Q: What does PBEsol give for the (10-10) facet of rhombohedral Sc4PdCu2Ga (R-3m) (d_slab = 4.0 Å)?
A: The electron work function is 3.35 eV.

Q: What does PBEsol give for Cl substituting for O (site 3 of 3) in Ba4AgAuO6 (Cmcm) (1 in 12) (remark: doubtful: the moment doesn't fit the electron count, so bands are partly filled on this k-mesh)?
A: The theoretical widest band gap in the vicinity of the Fermi level is 1.747 eV and the theoretical energy separation between the highest filled and lowest empty states is 0.000 eV.

Q: What does PBEsol give for a (10-10) film of Fe6Co5Ni (parent-cubic {211} orientation, with a thickness of about 10 Å)?
A: The lattice parameter along the a axis is 3.960 Å, the b-axis lattice constant is 9.715 Å, the mean NN distance is 2.344 Å and the thickness between the outermost atoms is 8.993 Å.

Task: estimate the HSE06 result for the (0 1 0) facet of monoclinic LaNiO3 (C2/c) (d_slab = 10.9 Å) (remark: doubtful: it includes the strain energy of another functional's geometry).
Answer: surface energy σ 1.06 J/m^2

Task: estimate the HSE06 result for monoclinic Ag2SiSe3 (Cm).
Answer: theoretical band gap Eg 0.59 eV

Task: estimate the r²SCAN result for a (001) film of Sc2Ti2CBi2 (~15 Å thick, indexed on the ordered crystal's axes, outermost Sc replaced by Lu).
Answer: electron work function 2.85 eV

Q: What does r2SCAN+rVV10+SOC give for monoclinic La4Au3Ag (Pm)?
A: The mean density of states in a window of roughly ±0.4 eV centred on EF is 0.820 states/eV per atom.

Q: What does r2SCAN+rVV10 give for TaCo2Al5 (I4/mmm)?
A: The E_f is -0.43 eV per atom.